Simulation summary

GeSe (I4/m) was studied in r²SCAN+rVV10, where its effective mass of holes in the a–b plane equals 0.68 mₑ and its hole effective mass along c equals 3.2 mₑ.
Al<sub>2</sub>Se<sub>3</sub> (I4<sub>1</sub>md, tetragonal) was studied in r²SCAN+rVV10, where its effective mass of holes in the a–b plane equals 0.74 mₑ and its hole effective mass along c equals 3.4 mₑ.